Cd1 Ge1 Se4 Zn1 (I-4) (biaxial ε_∥ = -3%, (001) plane) was studied in PBEsol+D3 (remark: doubtful), where its hole effective mass (harmonic mean over directions) equals 0.758 m_0.
Within MS1, wurtzite BeO (-3.6% uniaxial deformation along [1-100]) is found to have a hole effective mass (harmonic mean over directions) of 1.078 m_0, a ΔE vs. the undeformed cell of 12.55 meV per atom and a longitudinal stress in uniaxial tension (+) or compression (−) of -15.59 GPa.
Within rMS-RPBEl, Ga1 N5 Sc3 Y1 (Imm2) (remark: doubtful: the cell isn't fully relaxed) is found to have a hole effective mass (harmonic mean over directions) of 0.429 m_0.
Within r²SCAN, O7 Sr2 Ta2 (Cmc21) (remark: doubtful) is found to have a hole effective mass (harmonic mean over directions) of 1.907 m_0.
Within vdW-DF3-opt1, C1 Cd1 N2 (R-3m) (biaxial ε_∥ = -1.6%, (0001) plane) (remark: doubtful) is found to have a hole effective mass (harmonic mean over directions) of 0.791 m_0.
SbOBr (P4/nmm) was studied in OFR2, where its hole effective mass (harmonic mean over directions) equals 0.806 m_0.
Within rev-vdW-DF2, S2 Se2 Sn1 Zr1 (P3m1) (biaxial ε_∥ = -1.2%, (0001) plane) is found to have a hole effective mass (harmonic mean over directions) of 0.304 m_0, a ΔE vs. the undeformed cell of 3.212 meV per atom and an average of the two in-plane principal stresses (tension taken as positive) of -1.740 GPa.
Within mTASK, ordered GaO3Br0.5Cl0.5 (R3m) is found to have a hole effective mass (harmonic mean over directions) of 3.423 m_0.
Al2 B1 Ga2 P5 (R3m) was studied in r²SCAN, where its hole effective mass (harmonic mean over directions) equals 0.283 m_0.
Ti2SiGeO8 (I-4m2) (on the lattice of Zr2SiGeO8) was studied in PBEsol, where its hole effective mass (harmonic mean over directions) equals 2.502 m_0 and its median optical transition energy E_med equals 4.871 eV.
Within r2SCAN+D4, SiH3F (P21/c) (+0.75% shear strain between [001] and [010]) (remark: doubtful) is found to have a hole effective mass (harmonic mean over directions) of 2.442 m_0.
Within MS2, NaLiSc2S4 (P3m1) (-3% biaxial strain in the (0001) plane) is found to have a hole effective mass (harmonic mean over directions) of 0.524 m_0.
Within r²SCAN, ordered Hg0.375Zn0.625S0.875Se0.125 (P3m1) is found to have a hole effective mass (harmonic mean over directions) of 0.364 m_0.
Within LMBJ, O3 Se1 (Ama2) is found to have a hole effective mass (harmonic mean over directions) of 4.029 m_0.
Within PBEsol, MgZn5O6 (C222) (-1.6% biaxial strain in the (010) plane) is found to have a hole effective mass (harmonic mean over directions) of 0.528 m_0, a ΔE vs. the undeformed cell of 2.096 meV per atom and an average of the two in-plane principal stresses (tension taken as positive) of -1.670 GPa.
SiCl4 (I-43m) was studied in rVV10, where its hole effective mass (harmonic mean over directions) equals 1.969 m_0.